* hexagonal cadmium sulfide: GLLB-SC calculated VBM–CBM gap 2.5 eV [observed: band gap 2.42 eV (wurtzite, at Γ)]
* ordered Hf0.6Zr0.4N in C2/m: PBE average volume per atom 12 Å³/atom
* NaLi6Sc in R-3m, (10-10) surface, 4.3 Å film: PBEsol work function 2.8 eV
* BaMg4Si3 in P4/mmm, neutral missing Ba atom (v(Ba)), 32-site supercell, all Δμ = 0 relative to the elemental phases: PBEsol E_form 3.2 eV
* α-manganese sulfide in Fm-3m, P-on-S substitution (P(S)), 1/16 substitution: PBE (remark: not the ground state) substitution energy E_sub 0.6 eV
* ScHfSi in P6_3/mmc, neutral missing Hf atom (v(Hf)), 36-atom host supercell: PBE DOS within ~0.4 eV of EF 0.838 states/eV per atom
* tetragonal Ba122 in I4/mmm: PBE (remark: doubtful) DOS within ~0.4 eV of EF 0.810 states/eV per atom
* NaTlGa2Te4 in I422: PBEsol calculated VBM–CBM gap 0.8 eV